Simulation summary

PBEsol run on tetragonal Ba₂Mg₄Ni₂ZnCd (space group P4mm, No. 99) finished: energy of formation = -0.1 eV/atom
TM run on tetragonal CaRuPtSi₂ (space group I-4m2, No. 119) finished: energy of formation = -0.9 eV/atom
r2SCAN run on hexagonal ZrCr₂AlC₂ (space group P6₃/mmc, No. 194) finished: energy of formation = -0.4 eV/atom
MS-B86bl run on triclinic Cr₃NiP₄ (space group P-1, No. 2) (remark: not the ground state; doubtful: it includes the strain energy of another functional's geometry) finished: energy of formation = -0.4 eV/atom
rSCAN run on monoclinic Pt₂S₂SeTe (space group P2₁/m, No. 11) (remark: doubtful: it includes the strain energy of another functional's geometry) finished: energy of formation = -0.4 eV/atom
LDA run on trigonal Hf₃TiC₂S₂ (space group P-3m1, No. 164), ordering with P-3m1 symmetry, 5% of pairs unlike (remark: doubtful: it includes the strain energy of another functional's geometry) finished: energy of formation = -1.6 eV/atom
SevenNet-l3i5 (machine-learned potential) run on orthorhombic MgLu₂O₄ (space group Cmce, No. 64) finished: energy of formation = -3.2 eV/atom
r2SCAN run on tetragonal Nb₅MnAu₄ (space group P4/mmm, No. 123) finished: energy of formation = -0.1 eV/atom
PBEsol run on V2Mn (space group P-3m1) finished: energy of formation = -0.2 eV/atom
PET-OMat-S (machine-learned potential) run on orthorhombic BaYCuTe₂Se (space group Cmc2₁, No. 36) finished: energy of formation = -1.4 eV/atom
r2SCAN+SOC run on Nb3Zr3VBi2 (space group P-62m) finished: energy of formation = -0.1 eV/atom
rSCAN run on orthorhombic ScBN₂ (space group Aem2, No. 39) (remark: doubtful: it includes the strain energy of another functional's geometry) finished: energy of formation = -1.4 eV/atom
r2SCAN run on tetragonal Zr₄Ti₄CdAg₃ (space group I4mm, No. 107) finished: energy of formation = -0.1 eV/atom
PBEsol run on monoclinic Ge₆S₂SeTe₃ (space group C2/m, No. 12) finished: energy of formation = -0.2 eV/atom
r2SCAN run on rhombohedral CdMg₃S₂Te₂ (space group R3m, No. 160) finished: energy of formation = -1.2 eV/atom
PBEsol run on tetragonal MoAu₄ (space group I4/m, No. 87) finished: energy of formation = 0.3 eV/atom